Calculated properties

[r2SCAN meta-GGA] ZrTi3Ge2 (zirconium titanium germanide) (I4mm, no. 107): shear modulus μ = 71 GPa, elastic modulus (E) = 180 GPa
[r2SCAN meta-GGA] Nb7TaSi8O32 (I-42m, no. 121): shear modulus μ = 85 GPa, elastic modulus (E) = 225 GPa
[r2SCAN+rVV10] Ba3MgTl intermetallic (Cmcm, no. 63): shear modulus μ = 10 GPa, elastic modulus (E) = 26 GPa
[r2SCAN meta-GGA] NaPtCu (Imma): shear modulus μ = 50 GPa, elastic modulus (E) = 128 GPa
[r2SCAN+rVV10] Mg2TeO5 (C2/c): shear modulus μ = 75 GPa, elastic modulus (E) = 193 GPa
[r2SCAN meta-GGA] Sc5Ge4 (scandium germanide) (Cmce, no. 64): shear modulus μ = 41 GPa, elastic modulus (E) = 107 GPa
[r2SCAN meta-GGA] Sc3Hf5N8 (scandium hafnium nitride) (R-3m, no. 166): shear modulus μ = 187 GPa, elastic modulus (E) = 451 GPa
[r2SCAN+rVV10] CaGa2I6 (R-3): shear modulus μ = 8 GPa, elastic modulus (E) = 21 GPa
[r2SCAN+rVV10] Sn16Zn15FeSb16As16 (P1, no. 1): shear modulus μ = 30 GPa, elastic modulus (E) = 77 GPa
[r2SCAN meta-GGA] thiospinel Rh2NiS4: shear modulus μ = 45 GPa, elastic modulus (E) = 117 GPa
[r2SCAN meta-GGA] β-Mn-type Re2Mo3C: shear modulus μ = 47 GPa, elastic modulus (E) = 135 GPa
[r2SCAN meta-GGA] Ta2Nb3Mo2 intermetallic (I4/mmm, no. 139): shear modulus μ = 44 GPa, elastic modulus (E) = 124 GPa
[r2SCAN meta-GGA] MnGaAl2 intermetallic (P4_2/mnm, no. 136): shear modulus μ = 70 GPa, elastic modulus (E) = 168 GPa
[r2SCAN+rVV10] Bi3ScSe6 (bismuth scandium selenide) (P2_1/m, no. 11): shear modulus μ = 11 GPa, elastic modulus (E) = 29 GPa
[r2SCAN meta-GGA] GdNi2Al intermetallic (P6_3/mmc, no. 194): shear modulus μ = 45 GPa, elastic modulus (E) = 117 GPa
[r2SCAN meta-GGA] HfZr2N4 (Cmcm): shear modulus μ = 119 GPa, elastic modulus (E) = 305 GPa